Computed values

r2SCAN run on Ca5MnO6(131) (space group C2/m, No. 12) finished: surface formation energy = 0.8 J/m²
PBEsol run on PdSn6Sr2(111) (space group Cmce, No. 64) finished: surface formation energy = 0.7 J/m²
r2SCAN run on Hf12Sn3TaO32 (space group C2) (remark: the magnetic order is undecided) finished: net magnetization = 0.0 μ_B/atom
r2SCAN+rVV10 run on Bi7OsS48Sb24 (space group P1, No. 1) finished: shear modulus = 17 GPa, Young's modulus (Y) = 42 GPa
r2SCAN run on Sc4SeTe2(10-17) (space group R-3m, No. 166) finished: r2SCAN energy change on adsorption of H2 without dissociation = -0.16 eV
r2SCAN+U run on cobalt pyroarsenate (space group P21/c, No. 14), neutral oxygen monovacancy finished: change in net spin moment caused by a single vacancy = 0.00 Bohr magnetons
r2SCAN+rVV10 run on Ca3CuAg (space group Pmc21), (100) surface finished: work function φ = 2.7 eV
HSE06 run on Ca2SiO4 (space group Pbam) finished: calculated band gap = 5.1 eV
r2SCAN run on Mo3Ta2(103) (space group I4/mmm, No. 139) finished: work function φ = 4.3 eV
r2SCAN run on IrMo8O48Sc15 (space group Fmm2, No. 42) finished: crystal density = 4.76 g cm⁻³, signed distance to the hull of all other phases (positive above) = 55 meV/atom, energy of cohesion = 6.41 eV atom⁻¹
HSE06 run on Ag16BiAl7B8O32 (space group I-4) finished: calculated band gap = 1.5 eV
r2SCAN for the defects, against the other code's G0W0 band edges run on strontium zinc oxide (space group Pnma, No. 62) finished: p-type pinning level above the G0W0 valence band edge = 0.85 eV, n-type dopability limit EC − EF (EC from one-shot GW) = 0.20 eV
HSE06 run on Ga8O24V7Zn (space group P-3m1, No. 164) finished: calculated band gap = 1.9 eV
the study of a defect (r2SCAN, along one configuration coordinate) run on wurtzite aluminum nitride, iron replacing aluminum finished: defect luminescence FWHM at 300 K = 0.56 eV, Huang-Rhys factor of the defect = 7.4
r2SCAN run on YCo2Si2 (space group I4/mmm), (105) surface, no spin finished: work function φ = 3.9 eV
r2SCAN run on CaInZn (space group Pnma, No. 62) finished: shear modulus = 33 GPa, Young's modulus (Y) = 81 GPa
r2SCAN run on CuGa2Ti3 (space group Cmmm, No. 65) finished: crystal density = 6.31 g cm⁻³, signed distance to the hull of all other phases (positive above) = 23 meV/atom, energy of cohesion = 4.35 eV atom⁻¹, electronic density of states at the Fermi level N(EF) = 0.44 per eV per atom
r2SCAN run on NdO9Ta3 (space group P21/m, No. 11) finished: shear modulus = 93 GPa, Young's modulus (Y) = 230 GPa
r2SCAN+rVV10 run on lead sulphide (space group Cmcm, No. 63) finished: E_exf = 29.1 meV Å⁻², E_exf (no vdW term) = 12.1 meV Å⁻²
HSE06 run on KNaNbNdO5 (space group P4/nmm, No. 129) (remark: 4f levels left out) finished: calculated band gap = 4.9 eV
an optimally tuned hybrid (PBE-based) run on NaSbSe2 (space group R-3m, No. 166) finished: tuned percentage of short-range HF exchange = 22.9 %, second central moment of the Wannier function used in the tuning procedure = 3.76 Å²
r2SCAN run on CaLaZnNbO6 (space group Pc), no spin finished: crystal density = 5.79 g cm⁻³, energy of cohesion = 6.12 eV atom⁻¹
HSE06 run on AlAsSe3 (space group Cmc21, No. 36) finished: calculated band gap = 1.4 eV
r2SCAN+rVV10 run on Bi2MgO5 (space group Pbca, No. 61) finished: calculated band gap = 1.1 eV